Calculated properties

CaP6N12H4 (Cmce) by r²SCAN shifted to the HSE06 gap → onset of direct absorption at 1 per μm 5.83 eV, theoretical onset above band gap 0.16 eV, onset of direct absorption at 10 per μm 6.86 eV, direct absorption at 589 nm 0.00 per μm, efficiency of an ideal solar cell 0.5 μm thick by direct absorption 0.0 %
C12H12F6N2O4Si (P2_1/c) by r²SCAN+rVV10 shifted to the HSE06 gap → onset of direct absorption at 1 per μm 4.81 eV, theoretical onset above band gap 0.25 eV, onset of direct absorption at 10 per μm 5.04 eV, direct absorption at 589 nm 0.00 per μm, efficiency of an ideal solar cell 0.5 μm thick by direct absorption 0.0 %
SrAu2F8 (Pnnm) by r²SCAN shifted to the HSE06 gap → onset of direct absorption at 1 per μm 4.84 eV, theoretical onset above band gap 0.10 eV, onset of direct absorption at 10 per μm 6.74 eV, direct absorption at 589 nm 0.00 per μm, efficiency of an ideal solar cell 0.5 μm thick by direct absorption 0.0 %
Ni1 O12 Re2 Sr4 (R-3m) by r²SCAN+U shifted to the HSE06 gap → onset of direct absorption at 1 per μm 3.19 eV, theoretical onset above band gap 0.05 eV, onset of direct absorption at 10 per μm 3.37 eV, direct absorption at 589 nm 0.00 per μm, efficiency of an ideal solar cell 0.5 μm thick by direct absorption 2.9 %
As1 Li2 Na1 O4 (Pmn2_1) by r²SCAN shifted to the HSE06 gap → onset of direct absorption at 1 per μm 6.55 eV, theoretical onset above band gap 0.39 eV, onset of direct absorption at 10 per μm 6.93 eV, direct absorption at 589 nm 0.00 per μm, efficiency of an ideal solar cell 0.5 μm thick by direct absorption 0.0 %
H5 Na3 Pd1 (P4/mbm) by r²SCAN shifted to the HSE06 gap → onset of direct absorption at 1 per μm 3.51 eV, theoretical onset above band gap 0.10 eV, onset of direct absorption at 10 per μm 4.41 eV, direct absorption at 589 nm 0.00 per μm, efficiency of an ideal solar cell 0.5 μm thick by direct absorption 1.1 %
Ga3 Mn1 Na3 O8 (R-3m) by r²SCAN+U shifted to the HSE06 gap → onset of direct absorption at 1 per μm 4.35 eV, theoretical onset above band gap 0.21 eV, onset of direct absorption at 10 per μm 4.49 eV, direct absorption at 589 nm 0.00 per μm, efficiency of an ideal solar cell 0.5 μm thick by direct absorption 0.0 %
Sr2CoTeO6 (P-1) by r²SCAN+U shifted to the HSE06 gap → onset of direct absorption at 1 per μm 4.25 eV, theoretical onset above band gap 1.02 eV, onset of direct absorption at 10 per μm 4.81 eV, direct absorption at 589 nm 0.00 per μm, efficiency of an ideal solar cell 0.5 μm thick by direct absorption 0.2 %
Sr3UO2(TeO3)4 (C2/c) by r²SCAN shifted to the HSE06 gap → onset of direct absorption at 1 per μm 4.00 eV, theoretical onset above band gap 0.29 eV, onset of direct absorption at 10 per μm 5.26 eV, direct absorption at 589 nm 0.00 per μm, efficiency of an ideal solar cell 0.5 μm thick by direct absorption 0.1 %
anhydrite-type sodium perchlorate by r²SCAN shifted to the HSE06 gap → onset of direct absorption at 1 per μm 9.14 eV, theoretical onset above band gap 1.25 eV, onset of direct absorption at 10 per μm 9.32 eV, direct absorption at 589 nm 0.00 per μm, efficiency of an ideal solar cell 0.5 μm thick by direct absorption 0.0 %
SrPbAc2O6 (R3) by r²SCAN shifted to the HSE06 gap → onset of direct absorption at 1 per μm 3.87 eV, theoretical onset above band gap 0.42 eV, onset of direct absorption at 10 per μm 4.13 eV, direct absorption at 589 nm 0.00 per μm, efficiency of an ideal solar cell 0.5 μm thick by direct absorption 0.1 %
C14H12ClN5 (P-1) by r²SCAN+rVV10 shifted to the HSE06 gap → onset of direct absorption at 1 per μm 4.24 eV, theoretical onset above band gap 0.05 eV, onset of direct absorption at 10 per μm 4.26 eV, direct absorption at 589 nm 0.00 per μm, efficiency of an ideal solar cell 0.5 μm thick by direct absorption 0.0 %